When Ac2NiMnO6 [I4/m] is calculated with r²SCAN+U, the computed smallest direct band-gap energy E$_{g}$,dir is 2.32 eV. When LiCoAlH$_{5}$ [P4/nmm] is calculated with DFT-HSE06, the computed smallest direct band-gap energy E$_{g}$,dir is 1.73 eV. When Sr$_{2}$BiVO$_{6}$ [Cmc2$_{1}$] is calculated with DFT-r2SCAN, the computed smallest direct band-gap energy E$_{g}$,dir is 3.36 eV. When PdF$_{4}$ [P4$_{1}$2$_{1}$2] is calculated with DFT-HSE06, the computed smallest direct band-gap energy E$_{g}$,dir is 3.06 eV. When rutile MnF$_{2}$ is calculated with DFT-r2SCAN, the computed smallest direct band-gap energy E$_{g}$,dir is 3.05 eV. In experiments on MnF2 (P42/mnm), the band gap is 9.0 eV (rutile). When Cs$_{2}$Ra$_{2}$Pt$_{3}$ [I2$_{1}$3] is calculated with DFT-HSE06, the computed smallest direct band-gap energy E$_{g}$,dir is 1.42 eV. When LuAcS3 [Pnma] is calculated with DFT-HSE06, the computed smallest direct band-gap energy E$_{g}$,dir is 1.50 eV. We ran r²SCAN+U on Ca2MnGeO6 [P21/c] and found that its computed smallest direct band-gap energy E$_{g}$,dir is 1.67 eV.